Calculated properties

1. W3S4Se2, 2D form: DFT-r2SCAN (remark: doubtful) conduction band minimum below the vacuum level 4.08 eV
2. SrAl4 (space group I4/mmm): DFT-PBE V/N 22.4 Å³/atom
3. TiSiO4 (space group Cmmm), (100) surface, 12.6 Å film: DFT-PBE surface energy per unit area 0.55 J/m2
4. NbP (space group I41md, No. 109): PET-OMAD-S+D3(BJ) (machine-learned potential) V/N 15.0 Å³/atom
5. MgZnSe2 (space group R3m, No. 160): DFT (LDA) lattice constant a 4.029 angstrom, lattice parameter c 19.90 angstrom, mass per unit volume 4.409 g/cm3, average nearest-neighbour interatomic distance 2.440 angstrom, minimum nearest-neighbour distance 2.406 angstrom
6. GeC, neutral carbon-site vacancy in a sheet, 32-atom supercell: HSE06+D3(BJ) (remark: doubtful) calculated largest energy gap near the Fermi level 0.765 eV, total spin magnetic moment of the cell 2 μB
7. Rb2PtI6 (space group Fm-3m, No. 225), neutral iodine-site vacancy, relative to the pure elements, supercell of 36 atoms: MACE-MPA-0+D3(BJ) (machine-learned potential) formation energy 1.53 eV
8. MgSn5O6 (space group Cm), sheet, 1 layer: DFT (LDA) (remark: doubtful) ionization potential 5.53 eV